Computed values

We ran DFT (r2SCAN) on tetragonal RbBaTa₂Nb₃O₉ [P4mm, no. 99] and found that its shear modulus is 119 GPa and its Young's modulus is 296 GPa.